Task: estimate the ωB97M-V/SMD//B3LYP-D4 result for Sn–O bond breaking in Sn(OH)3–OGa(OH)2(H2O) by HF2⁻ (aq), a cluster model of oxides of In, Ga, Zn or Sn such as IGZO or ITO (with 3 extra explicit water molecules and 1 M etchant, route where the new group first attaches to the metal) (remark: this method missed its lab check; includes the metal's uptake of water; the metal may hold too few waters; forms with a further bridge, which can be much lower, were left out).
Answer: reactant complex (RC) electronic energy relative to infinitely separated reactants -151.2 kJ/mol and electronic energy of the first transition structure (Sn–F formation accompanied by H transfer) measured from the reactants at infinite separation -118.4 kJ/mol

Task: estimate the ωB97M-V/SMD//B3LYP-D4 result for the Si-C bond of SiF3-CH2F cleaved by water in aqueous solution (a cluster model of an as-made or plasma-treated low-k film) (associative reaction in pure water with 3 more waters included explicitly) (remark: this method missed its lab check).
Answer: reactant complex (RC) electronic energy relative to infinitely separated reactants -19.1 kJ/mol, electronic energy of the first transition structure (Si–O formation accompanied by H transfer) measured from the reactants at infinite separation -0.8 kJ/mol, electronic energy change on forming the intermediate adduct from the isolated reactants -54.7 kJ/mol, electronic energy of TS2 (Si-C bond cleavage and H transfer) relative to the separated reactants 86.5 kJ/mol and ΔE_el(separated reactants → product complex) -146.2 kJ/mol

Task: estimate the ωB97M-V/SMD//B3LYP-D4 result for the aqueous oxidation of the Si-Si bond of SiH(SiH3)(OH)-SiH3 (a cluster model of silicon) by H2O2 with F⁻ (3 further explicit waters, etchant at 1 mol/L, its parts already together, multistep oxidation) (remark: this method missed its lab check).
Answer: reactant complex (RC) electronic energy relative to infinitely separated reactants -46.8 kJ/mol, electronic energy of the first transition structure (Si–O formation accompanied by H transfer) measured from the reactants at infinite separation 24.9 kJ/mol, electronic energy change on forming the intermediate adduct from the isolated reactants -4.5 kJ/mol, second-TS electronic energy referenced to the separated reactants, Si-O forms, Si-Si breaks, O-O breaks and H transfer 21.6 kJ/mol and ΔE_el(separated reactants → product complex) -572.1 kJ/mol

Task: estimate the ωB97M-V/SMD//B3LYP-D4 result for silicon–hydrogen bond cleavage by the OH⁻ ion in water for silicon modeled as a Si(SiH3)3-H cluster (2 additional explicit water molecules, 1 M etchant, associative mechanism) (remark: this method missed its lab check).
Answer: reactant complex (RC) electronic energy relative to infinitely separated reactants -19.8 kJ/mol, electronic energy ΔE of the first TS (formation of the silicon-oxygen bond) with the isolated reactants as zero -20.5 kJ/mol, ΔE_el (separated reactants → INT1 adduct) -35.1 kJ/mol, second-step (Si–H bond scission) transition-state electronic energy relative to the reactants at infinite separation 13.4 kJ/mol, INT2 electronic energy relative to infinitely separated reactants (bond broken, new substituent on the central atom) 10.9 kJ/mol and ΔE(TS3, H transfer) relative to isolated reactants 15.4 kJ/mol

Q: What does ωB97M-V/SMD//B3LYP-D4 give for the aqueous cleavage of the Ti-N bond of Ti(OOH)(OH)2-NHTi(OH)3 (a cluster model of titanium nitride in peroxide) by OH⁻ (3 further explicit waters, etchant at 1 mol/L, hydrolysis) (remark: this method missed its lab check; includes the metal's uptake of water; the metal may hold too few waters; forms with a further bridge, which can be much lower, were left out)?
A: The reactant complex (RC) electronic energy relative to infinitely separated reactants is -153.7 kJ/mol.

Task: estimate the ωB97M-V/SMD//B3LYP-D4 result for HCl-induced Ta–N bond rupture in the oxidized tantalum nitride surface model TaO(OH)2-NHTaO(OH)2 under aqueous conditions (3 more waters included explicitly, 1 mol dm⁻³ etchant with its components already associated, metal first takes up the new ligand) (remark: this method missed its lab check; includes the metal's uptake of water; the metal may hold too few waters; forms with a further bridge, which can be much lower, were left out).
Answer: reactant complex (RC) electronic energy relative to infinitely separated reactants -201.4 kJ/mol, electronic energy ΔE of the first TS (formation of the tantalum-chlorine bond) with the isolated reactants as zero -186.8 kJ/mol, E_el(intermediate) − E_el(separated reactants) with the bond intact and a new non-H2O ligand on the metal -218.1 kJ/mol, electronic energy of TS2 (Ta-N bond cleavage and H transfer) relative to the separated reactants -161.7 kJ/mol and ΔE_el(separated reactants → product complex) -252.9 kJ/mol

Task: estimate the ωB97M-V/SMD//B3LYP-D4 result for the aqueous cleavage of the Ge-Ge bond of GeH2(OH)-GeH3 (a cluster model of germanium) by acid hydrolysis with H3O⁺ (3 additional explicit water molecules, 1 M etchant, direct pathway without adduct formation) (remark: this method missed its lab check; probably too high, as the hydronium must stay beside the bond).
Answer: reactant complex (RC) electronic energy relative to infinitely separated reactants -44.6 kJ/mol, electronic energy of the transition state relative to the separated reactants (Ge-O forms, Ge-Ge breaks and H transfer) 130.0 kJ/mol and ΔE_el(separated reactants → product complex) -36.7 kJ/mol

Q: What does ωB97M-V/SMD//B3LYP-D4 give for the OH⁻-induced splitting of the Si–N bond of the water-solvated silicon nitride cluster Si(NH2)2(OH)-NHSiH3 (6 additional explicit water molecules, 1 M etchant, associative mechanism) (remark: this method missed its lab check)?
A: The reactant complex (RC) electronic energy relative to infinitely separated reactants is -77.2 kJ/mol, the electronic energy of the first transition structure (Si–O formation accompanied by H transfer) measured from the reactants at infinite separation is -23.0 kJ/mol, the ΔE_el (separated reactants → INT1 adduct) is -64.5 kJ/mol, the electronic energy change from the isolated reactants to transition state 2 (hydrogen transfer) is -37.3 kJ/mol, the electronic energy of the second reaction intermediate (adduct) measured from the reactants at infinite separation is -79.5 kJ/mol and the ΔE(TS3, H transfer) relative to isolated reactants is -72.1 kJ/mol.